At the r²SCAN level, monoclinic K2Ag(CO3)2 (C2/m) shows a stiffness matrix element C44 of 16.6 GPa, a stiffness matrix element C55 of 13.0 GPa, a stiffness matrix element C66 of 5.7 GPa, a stiffness matrix element C15 of 3.6 GPa, a stiffness matrix element C25 of 2.5 GPa and a stiffness matrix element C35 of 3.3 GPa.